Simulation summary

We ran r²SCAN+U on MgO2V (No. 227) and found that its energy of formation is -2.59 eV per atom. When B2BiGaHf2 (No. 44) is calculated with PBEsol, the energy of formation is -0.62 eV per atom. When MnZn5Sn5SiSb3As9 (P1) is calculated with r²SCAN+rVV10, the energy of formation is -0.18 eV per atom. When Sc4SiON2 (P63/mmc) is calculated with r²SCAN, the energy of formation is -2.06 eV per atom.